Simulation summary

Compound & Space group & Method & Bulk modulus B$_0$ [GPa] \\
\hline
TaW$_2$ZrSi$_8$ & C222, no. 21 & PET-OMat-S (machine-learned potential) & 178 \\
InCu$_2$ScO$_4$ & C2/m, no. 12 & SevenNet-0+D3(BJ) (machine-learned potential) & 132 \\